According to r2SCAN, a neutral Ge vacancy defect (v_Ge) in Rh2CuGe [Fm-3m, #225] (vs. pure elements, 32 atoms/cell) (remark: doubtful) has a ΔE_f of 3.48 eV. At the r2SCAN+SOC level, Pb substituting for Pd (Pb_Pd) in Pd3In [Pm-3m, #221] (1 of 24 replaced) (remark: doubtful: it includes the strain energy of another functional's geometry) shows a substitution energy E_sub of -0.18 eV. According to PBEsol, the (100) surface plane of NbPd8 [I4/mmm, #139] (16.5 Å thick film) has a N(E) within ~0.2 eV of E_F of 0.948 states/eV per atom. According to LDA, the (010) surface plane of Zr2CoGa [P2_1/m, #11] (7.5 Å thick film) has a N(E) within ~0.2 eV of E_F of 0.989 states/eV per atom.